Calculated properties

TlOsBr₆ (C2/c); r2SCAN+rVV10; distance to the next valence band of its spin: 0.00 eV
C14H10CuN4O6S2 (P-1); r2SCAN+rVV10; distance to the next valence band of its spin: 0.20 eV
VSbO4 (P21/c); DFT-r2SCAN; distance to the next valence band of its spin: 0.00 eV
K₃MoH₈ (I4̄2m); DFT-r2SCAN; distance to the next valence band of its spin: 1.55 eV
SrCrN₂ (P2₁/c); DFT-r2SCAN; distance to the next valence band of its spin: 0.13 eV
C5H9GdN2O8 (C2221); r2SCAN+rVV10; distance to the next valence band of its spin: 0.01 eV
CoCl₂·6H₂O (C2/m); r2SCAN+U+rVV10; distance to the next valence band of its spin: 0.00 eV
AgCrHfSe₄ (Imma); DFT-r2SCAN; distance to the next valence band of its spin: 0.00 eV
LiSc2RuO6 (P21/c); DFT-r2SCAN; distance to the next valence band of its spin: 0.04 eV
Tl₂RuBr₂F₄ (P1̄); DFT-r2SCAN; distance to the next valence band of its spin: 0.13 eV
Ni₆OF₁₁ (Cm); r2SCAN+U; distance to the next valence band of its spin: 0.17 eV
Cm5Tc2O12 (C2/m); DFT-r2SCAN; distance to the next valence band of its spin: 0.02 eV
FeTi4(PO4)6 (P-1); r2SCAN+U; distance to the next valence band of its spin: 0.76 eV; distance to the valence top of the other spin: 0.79 eV
CsMnS₂ (C2/m); r2SCAN+rVV10; distance to the next valence band of its spin: 0.29 eV
Li2VWO6 (P1); r2SCAN+U; distance to the next valence band of its spin: 1.65 eV
Na2CaOsCl8 (P2/m); r2SCAN+rVV10; distance to the next valence band of its spin: 0.45 eV